DFT results

Calculations on NaTlAu2I4 (I222) with TPSS (remark: doubtful: it includes the strain energy of another functional's geometry) yield an enthalpy of formation of -0.52 eV per atom. Calculations on Sr2Ti2Sb2OF2 (I4/mmm) (+2% biaxial strain in the (001) plane) with TPSS yield an electronic density of states near the Fermi level (within about 0.2 eV) of 0.430 states/eV per atom. With DFT-PBEsol, we obtain for Ag3Cd2SbO6 (C2/m) an enthalpy of formation of -0.87 eV per atom. With DFT-HSE06, we obtain for Ca3Al2S5Se (R3) a mean atomic volume of 25.6 Å³/atom. Calculations on In5Br4I (C2/m) with DFT-PBEsol (remark: doubtful) yield a hole effective mass mh* harmonically averaged over directions of 0.211 m_e. With PET-OMAD-S+D3(BJ) (machine-learned potential), we obtain for Cd8SSe2Te5 (Pmm2) an enthalpy of formation of -0.36 eV per atom. Calculations on YGaSiGe (P4/mmm) with DFT (LDA) yield a calculated bandgap of 0.00 eV. With PET-OMAD-S (machine-learned potential), we obtain for Pd3Hf (Pm-3m) a GH of 90.97 GPa, a Hill-averaged Young's modulus of 232.8 GPa, a single-crystal elastic constant C11 of 269.6 GPa, a single-crystal elastic constant C12 of 129.4 GPa, a single-crystal elastic constant C44 of 108.3 GPa and a Poisson's ratio from the Hill-averaged bulk and shear moduli of 0.280. Calculations on PbGe14Si (P3m1) (at 2 GPa) with DFT-r2SCAN yield a mean atomic volume of 23.0 Å³/atom. With DFT-HSE06, we obtain for HfRhP (Pnma) (-1.5% biaxial strain in the (001) plane) an E(ε) − E(0) of 8.808 meV/atom and an average of the two in-plane principal stresses (tension taken as positive) of -6.448 GPa. With DFT-r2SCAN, we obtain for Sr4WSnO8 (P4/mmm) a refractive index n (λ = 589 nm) of 1.714, a refractive index n (λ = 193 nm) of 2.187 and an absorption index k at 193 nm of 0.631. With DFT-PBEsol, we obtain for BiTeS (C2/m) (-2% biaxial strain in the (001) plane) a d_max from S to its first coordination shell of 2.961 Å and an out-of-plane strain ε⊥ for the (001) orientation of 0.262 %.